Computed values

Crystal, Symmetry, System, Functional, Remark, Result
Ag3Cu3Sn2, R3m, -, DFT (PBE), -, cell volume per atom 17.1 Å³/atom
LaSi4Ti3, Pm, "biaxial ε∥ = -3.6%, (010) plane", DFT (r2SCAN), -, electronic density of states near the Fermi level (within about 0.2 eV) 0.563 states/eV per atom; E_strained − E_unstrained 29.64 meV atom⁻¹; average of the two in-plane principal stresses (tension taken as positive) -7.509 GPa
O8SiSn3, R-3, -, MACE-MPA-0 (machine-learned potential), -, G_Hill 113.6 GPa; VRH Young's modulus 293.1 GPa; elastic tensor component C11 418.0 GPa; elastic tensor component C12 174.2 GPa; elastic tensor component C13 119.1 GPa; elastic tensor component C33 440.4 GPa
O8SiSnZn4, F-43m, +2.4% shear deformation between [110] and [001], rigid-ion Morse (force field), -, E_strained − E_unstrained 1.543 meV atom⁻¹; τ 1.971 GPa
HfNb2TiSi8, Cm, -, DFT (r2SCAN), -, cell volume per atom 15.1 Å³/atom
C2SiTi, P3m1, -, GLLB-SC, doubtful, effective mass of electrons 0.40 mₑ
SrNbO3, Imma, at 5 GPa, RPBE, doubtful: it includes the strain energy of another functional's geometry, enthalpy relative to the Pm-3m phase -3.00 meV atom⁻¹
tsumoite (BiTe), -, -, GFN1-xTB (tight binding), -, elastic tensor component C44 58.13 GPa; Hill-averaged Poisson ratio 0.333